formula & functional & remark & E$_{th}$ (thermochemical, 0 K) [eV] \\
\hline
reaction SiHBrI$_2$(g) + e⁻ → SiHI$_2$⁺(g) + Br(g) + 2e⁻ & CCSD(T)//ωB97X-D3(BJ) & not checked against measurements & 11.05 \\